formula & symmetry & case & functional & remark & E_form [eV per atom] \\
\hline
tetragonal AgPdGa6 & P4/mmm, tetragonal & - & r2SCAN meta-GGA & doubtful: it includes the strain energy of another functional's geometry & -0.07 \\
tetragonal In4AsPN2 & P-42m, tetragonal & - & PET-OMAD-S (machine-learned potential) & - & 0.06 \\
orthorhombic GaInAlN3 & Imm2, orthorhombic & - & DFT-LDA & doubtful: it includes the strain energy of another functional's geometry & -0.72 \\
tetragonal TiYAl2O6 & P4/mmm, tetragonal & - & GGA-PBEsol & - & -2.85 \\
hexagonal Ga2NP & P-6m2, hexagonal & - & PBE+D3(BJ) & - & 0.36 \\
cubic ordered Mg0.5Zn0.5O & F-43m, cubic & - & GGA-PBEsol & - & -2.06 \\
YNbO4 & P2/c & started as Pc & GGA-PBEsol & - & -3.30 \\
cubic potassium hexaiodoplatinate(IV) & Fm-3m, cubic & - & GGA-PBEsol & - & -0.95 \\